Calculations on the reaction Ru(chd)(CO)3 → Ru(chd)(CO)2* + CO* (Ru(chd)(CO)3 = tricarbonyl(1,3-cyclohexadiene)ruthenium) at a full inhibitor layer of aniline (bound by aniline → C6H6N* + ½ H2; 5.4 per nm²), less one molecule per cell, on bare Cu(111) (1.48 nm² cell) with r2SCAN+rVV10 (remark: not checked against measurements; from a constrained structure, not a true saddle) yield a transition-state level, with the zero of energy at the separated reactants of 2.64 eV, an activation energy from the adsorbed state of 3.15 eV and a change in transition-state energy due to the inhibitor (inhibited − uninhibited, most favorable site on each) of 3.69 eV.
Calculations on the reaction O-H* + Hf(NEtMe)4 → O-Hf(NEtMe)3* + HNEtMe (Hf(NEtMe)4 = tetrakis(ethylmethylamido)hafnium) on hydroxylated m-HfO2(-111) (2.3 terminal OH/nm², 2.3 bridging OH/nm²) (supercell area 1.31 nm², p_gas = 10 Pa) with transition-state theory on r2SCAN+rVV10 (remark: this method missed its lab check on sticking probabilities) yield an Arrhenius activation energy Ea with the adsorbed state as initial state, T = 250 °C of 0.13 eV, a log10 of the frequency factor for reaction of the adsorbed molecule in s⁻¹ at 250 °C of 12.2, a log10[k(250 °C)/s⁻¹] for the adsorbed precursor state reacting of 11.0, a log10 kr (reverse reaction, kr in s⁻¹) at 250 °C of 4.7 and a log10 γ (γ = reaction probability per collision) at 250 °C of 0.0.
Calculations on trimethylindium adsorbed on a full inhibitor layer of aniline (bound by aniline → C6H6N* + ½ H2; 4.5 per nm²) on bare TiN(100) (1.78 nm² cell) with optB88-vdW//r2SCAN+rVV10 (remark: not checked against measurements) yield an E_ads of the molecule (negative = bound) of -0.61 eV.
Calculations on the reaction O-H* + Ta(NtBu)(NMe2)3 → O-Ta(NtBu)(NMe2)2* + HNMe2 (Ta(NtBu)(NMe2)3 = (tert-butylimido)tris(dimethylamido)tantalum) at a full inhibitor layer of (dimethylamino)trimethylsilane (bound by SiMe3(NMe2) + H* → SiC3H9* + C2H7N; 2.8 per nm²) on a-SiO2 with an OH site density of 4.1 sites/nm² (in-plane cell area 1.45 nm²) with rev-vdW-DF2//r2SCAN+rVV10 (remark: not checked against measurements; one patch of a glass that a learned potential made; the slab has a lower form) yield an E(adsorbed products) − E(separated reactants) of 0.90 eV and a net reaction energy with reactants and products at infinite separation of 1.04 eV.
With transition-state theory on optB88-vdW//r2SCAN+rVV10, we obtain for RuO4 adsorbed on a full inhibitor layer of 1-octanethiol (bound by OctSH → C8H17S* + ½ H2; 5.7 per nm²), less one molecule per cell, on bare ruthenium(0001) (in-plane cell area 1.57 nm²) (remark: not checked against measurements; its electronic state is in doubt; the reference layer relaxed to a lower form; with estimated vibrations) an Ea(molecular desorption, 250 °C) in the Arrhenius rate law of 3.72 eV, a base-10 logarithm of the rate constant for desorption of the intact molecule in s⁻¹ at 150 °C of -26.6, a base-10 logarithm of the rate constant for desorption of the intact molecule in s⁻¹ at 250 °C of -18.1 and a base-10 logarithm of the rate constant for desorption of the intact molecule in s⁻¹ at 350 °C of -12.4.
With transition-state theory on rev-vdW-DF2//r2SCAN+rVV10, we obtain for the reaction Hf(NMe2)4 → Hf(NMe2)3* + NMe2* (Hf(NMe2)4 = tetrakis(dimethylamido)hafnium) at a full inhibitor layer of imidazole (bound by imidazole → C3H3N2* + ½ H2; 6.1 per nm²) on bare tungsten(110) (supercell area 1.48 nm², p_gas = 10 Pa) (remark: not checked against measurements; from a constrained structure, not a true saddle; the final products' energy is unknown; with estimated vibrations) a log10 of the site-normalized net reaction rate in s⁻¹ at 150 °C, with competing channels neglected of -68.7, a log10 of the site-normalized net reaction rate in s⁻¹ at 250 °C, with competing channels neglected of -56.9 and a log10 of the site-normalized net reaction rate in s⁻¹ at 350 °C, with competing channels neglected of -48.9.